Simulation summary

We ran vdW-DF-cx on the (010) face of MgCd₄Se₅ (magnesium cadmium selenide) (Cm) (8.6-Å-thick slab) and found that its EA is 4.09 eV.